Simulation summary

(11-20) BiNbLi2O6 surface in R-3, 10.5 Å thick; PBE0@PBE; computed smallest direct gap: 2.981 eV
ZnO in P42/mnm, (100) surface, 8.3 Å film; DFT (LDA); computed smallest direct gap: 1.442 eV; vs experiment: bulk ZnO (wurtzite, P63mc): band gap = 3.2 eV
(111) disodium telluride surface in Fm-3m, 8.2 Å thick; DFT (LDA); computed smallest direct gap: 2.185 eV
(110) tetragonal silver gallium disulfide surface, 8.2 Å thick; DFT-r2SCAN; computed smallest direct gap: 2.227 eV; vs experiment: bulk AgGaS2 (I-42d): band gap = 2.7 eV (300 K, thermal gap)